## Ba2GeS5 [Cm]
r²SCAN+rVV10 shifted to the HSE06 gap results
calculated onset above band gap: 0.41 eV
onset of direct absorption at 10 per μm: 3.96 eV
direct absorption at 589 nm: 0.00 per μm
efficiency of an ideal solar cell 0.5 μm thick by direct absorption: 6.4 %

## Rb2SrUS4 [P2/m]
r²SCAN+rVV10 shifted to the HSE06 gap results
calculated onset above band gap: 0.32 eV
onset of direct absorption at 10 per μm: 3.37 eV
direct absorption at 589 nm: 0.00 per μm
efficiency of an ideal solar cell 0.5 μm thick by direct absorption: 5.0 %

## LiAgUTe3 [Cmcm]
r²SCAN+rVV10 shifted to the HSE06 gap results
calculated onset above band gap: 0.44 eV
onset of direct absorption at 10 per μm: 1.83 eV
direct absorption at 589 nm: 15 per μm
efficiency of an ideal solar cell 0.5 μm thick by direct absorption: 20.9 %

## Na2Ir(OH)6 [P-1]
r²SCAN+rVV10 shifted to the HSE06 gap results
calculated onset above band gap: 0.11 eV
onset of direct absorption at 10 per μm: 4.42 eV
direct absorption at 589 nm: 1.0 per μm
efficiency of an ideal solar cell 0.5 μm thick by direct absorption: 11.7 %

## Li3LaY2Te6 [C2/m]
r²SCAN+rVV10 shifted to the HSE06 gap results
calculated onset above band gap: 1.12 eV
onset of direct absorption at 10 per μm: 2.83 eV
direct absorption at 589 nm: 0.00 per μm
efficiency of an ideal solar cell 0.5 μm thick by direct absorption: 5.8 %

## K3Bi3PuS8 [R-3m]
r²SCAN+rVV10 shifted to the HSE06 gap results
calculated onset above band gap: 0.04 eV
onset of direct absorption at 10 per μm: 3.68 eV
direct absorption at 589 nm: 0.50 per μm
efficiency of an ideal solar cell 0.5 μm thick by direct absorption: 15.6 %

## KAgCoCl5 [C2/c]
r²SCAN+U+rVV10 shifted to the HSE06 gap results
calculated onset above band gap: 0.01 eV
onset of direct absorption at 10 per μm: 1.24 eV
direct absorption at 589 nm: 13 per μm
efficiency of an ideal solar cell 0.5 μm thick by direct absorption: 32.8 %

## CsAg2NbBr8 [P-1]
r²SCAN+rVV10 shifted to the HSE06 gap results
calculated onset above band gap: 0.00 eV
onset of direct absorption at 10 per μm: 1.93 eV
direct absorption at 589 nm: 19 per μm
efficiency of an ideal solar cell 0.5 μm thick by direct absorption: 25.0 %

## C7H8N2O2 [P-1]
r²SCAN+rVV10 shifted to the HSE06 gap results
calculated onset above band gap: 0.37 eV
onset of direct absorption at 10 per μm: 3.70 eV
direct absorption at 589 nm: 0.00 per μm
efficiency of an ideal solar cell 0.5 μm thick by direct absorption: 0.5 %

## Hf2Pd2AlBi [I-42d]
r²SCAN shifted to the HSE06 gap + spin-orbit coupling results
calculated onset above band gap: 0.47 eV
onset of direct absorption at 10 per μm: 1.39 eV
direct absorption at 589 nm: 44 per μm
efficiency of an ideal solar cell 0.5 μm thick by direct absorption: 12.2 %

## AsCl5 [Pmmn]
r²SCAN+rVV10 shifted to the HSE06 gap results
calculated onset above band gap: 0.39 eV
onset of direct absorption at 10 per μm: 3.51 eV
direct absorption at 589 nm: 0.00 per μm
efficiency of an ideal solar cell 0.5 μm thick by direct absorption: 4.4 %

## Li4IrO5 [I4/m]
r²SCAN shifted to the HSE06 gap results
calculated onset above band gap: 0.00 eV
onset of direct absorption at 10 per μm: 1.96 eV
direct absorption at 589 nm: 32 per μm
efficiency of an ideal solar cell 0.5 μm thick by direct absorption: 25.1 %

## Na2Sc2MoO6 [C2/m]
r²SCAN+U shifted to the HSE06 gap results
calculated onset above band gap: 0.44 eV
onset of direct absorption at 10 per μm: 4.17 eV
direct absorption at 589 nm: 0.34 per μm
efficiency of an ideal solar cell 0.5 μm thick by direct absorption: 6.3 %

## Ba4As2ICl [P2/m]
r²SCAN+rVV10 shifted to the HSE06 gap results
calculated onset above band gap: 0.10 eV
onset of direct absorption at 10 per μm: 2.44 eV
direct absorption at 589 nm: 7.0 per μm
efficiency of an ideal solar cell 0.5 μm thick by direct absorption: 26.6 %

## Cs5CuBi2 [R-3m]
r²SCAN shifted to the HSE06 gap + spin-orbit coupling results
calculated onset above band gap: 0.43 eV
onset of direct absorption at 10 per μm: 1.70 eV
direct absorption at 589 nm: 24 per μm
efficiency of an ideal solar cell 0.5 μm thick by direct absorption: 20.0 %

## Na2PbHfTe4 [P2/m]
r²SCAN+rVV10 shifted to the HSE06 gap results
calculated onset above band gap: 0.46 eV
onset of direct absorption at 10 per μm: 2.06 eV
direct absorption at 589 nm: 13 per μm
efficiency of an ideal solar cell 0.5 μm thick by direct absorption: 17.1 %

## CsAu3Te2 [P-3m1]
r²SCAN+rVV10 shifted to the HSE06 gap results
calculated onset above band gap: 0.24 eV
onset of direct absorption at 10 per μm: 2.87 eV
direct absorption at 589 nm: 0.00 per μm
efficiency of an ideal solar cell 0.5 μm thick by direct absorption: 7.8 %

## Ca5Al2As6 [Pbam]
r²SCAN shifted to the HSE06 gap results
calculated onset above band gap: 0.56 eV
onset of direct absorption at 10 per μm: 2.29 eV
direct absorption at 589 nm: 8.9 per μm
efficiency of an ideal solar cell 0.5 μm thick by direct absorption: 21.4 %

## AgHgBr3 [Cmc2_1]
r²SCAN+rVV10 shifted to the HSE06 gap results
calculated onset above band gap: 0.59 eV
onset of direct absorption at 10 per μm: 3.45 eV
direct absorption at 589 nm: 0.064 per μm
efficiency of an ideal solar cell 0.5 μm thick by direct absorption: 10.0 %

## MnPt3O8 [R-3m]
r²SCAN+rVV10 shifted to the HSE06 gap results
calculated onset above band gap: 0.01 eV
onset of direct absorption at 10 per μm: 3.10 eV
direct absorption at 589 nm: 0.00 per μm
efficiency of an ideal solar cell 0.5 μm thick by direct absorption: 8.4 %

## RbK2MnS4 [I-42m]
r²SCAN+rVV10 shifted to the HSE06 gap results
calculated onset above band gap: 0.13 eV
onset of direct absorption at 10 per μm: 2.15 eV
direct absorption at 589 nm: 4.2 per μm
efficiency of an ideal solar cell 0.5 μm thick by direct absorption: 19.7 %

## RbKMg2As2 [P4mm]
r²SCAN+rVV10 shifted to the HSE06 gap results
calculated onset above band gap: 0.12 eV
onset of direct absorption at 10 per μm: 3.03 eV
direct absorption at 589 nm: 1.7 per μm
efficiency of an ideal solar cell 0.5 μm thick by direct absorption: 20.2 %

## BaAg2TiS4 [I222]
r²SCAN shifted to the HSE06 gap results
calculated onset above band gap: 0.02 eV
onset of direct absorption at 10 per μm: 2.44 eV
direct absorption at 589 nm: 4.6 per μm
efficiency of an ideal solar cell 0.5 μm thick by direct absorption: 31.3 %

## KVMo2O8 [C2/c]
r²SCAN+U shifted to the HSE06 gap results
calculated onset above band gap: 0.07 eV
onset of direct absorption at 10 per μm: 2.82 eV
direct absorption at 589 nm: 0.00 per μm
efficiency of an ideal solar cell 0.5 μm thick by direct absorption: 7.1 %

## MgCuP [Pnma]
r²SCAN shifted to the HSE06 gap results
calculated onset above band gap: 1.12 eV
onset of direct absorption at 10 per μm: 2.34 eV
direct absorption at 589 nm: 5.8 per μm
efficiency of an ideal solar cell 0.5 μm thick by direct absorption: 5.1 %

## V2P4S13 [P-1]
r²SCAN+rVV10 shifted to the HSE06 gap results
calculated onset above band gap: 0.02 eV
onset of direct absorption at 10 per μm: 3.51 eV
direct absorption at 589 nm: 0.00 per μm
efficiency of an ideal solar cell 0.5 μm thick by direct absorption: 10.8 %

## Yb2CoRhO6 [C2/m]
r²SCAN+U shifted to the HSE06 gap results
calculated onset above band gap: 0.01 eV
onset of direct absorption at 10 per μm: 2.51 eV
direct absorption at 589 nm: 0.00 per μm
efficiency of an ideal solar cell 0.5 μm thick by direct absorption: 12.7 %

## TiRuF6 [R-3]
r²SCAN+U shifted to the HSE06 gap results
calculated onset above band gap: 0.10 eV
onset of direct absorption at 10 per μm: 2.13 eV
direct absorption at 589 nm: 5.5 per μm
efficiency of an ideal solar cell 0.5 μm thick by direct absorption: 18.6 %

## monoclinic Sr2MnMoO6
r²SCAN+U shifted to the HSE06 gap results
calculated onset above band gap: 0.22 eV
onset of direct absorption at 10 per μm: 2.51 eV
direct absorption at 589 nm: 0.00 per μm
efficiency of an ideal solar cell 0.5 μm thick by direct absorption: 13.1 %

## InTe [P-6m2]
r²SCAN+rVV10 shifted to the HSE06 gap results
calculated onset above band gap: 0.26 eV
onset of direct absorption at 10 per μm: 2.69 eV
direct absorption at 589 nm: 2.5 per μm
efficiency of an ideal solar cell 0.5 μm thick by direct absorption: 24.0 %

## Cd2P3Cl [C2/c]
r²SCAN shifted to the HSE06 gap results
calculated onset above band gap: 0.63 eV
onset of direct absorption at 10 per μm: 2.99 eV
direct absorption at 589 nm: 0.00 per μm
efficiency of an ideal solar cell 0.5 μm thick by direct absorption: 9.2 %

## CaAgSb [P63mc]
r²SCAN+rVV10 shifted to the HSE06 gap results
calculated onset above band gap: 0.71 eV
onset of direct absorption at 10 per μm: 1.75 eV
direct absorption at 589 nm: 20 per μm
efficiency of an ideal solar cell 0.5 μm thick by direct absorption: 9.4 %